GGA-PBE gives ZnBi2O6 in Pmn2_1 a volume per atom of 14.0 Å³/atom.